Calculated properties

## interstitial O atom near the interface of a SiO2 layer on Si(110), 0.3 Å into Si, measured from interface 1, 3 Si bonds (q = +2), 2 Si bonds (q = 0)
TASK results
remark: one site in one model; its depth differs with its charge; the same calculation in HSE06 missed its lab check
U_eff = E(q+1) + E(q−1) − 2E(q) at q = +1: -1.76 eV